NaLiBe2P2 in P-3m1, trigonal / PBEsol / θ_D from the mean sound velocity 612.6 K